First-principles data

- Sr2NiRhCu6 (R-3): DFT (r2SCAN) volume 17.6 A^3/atom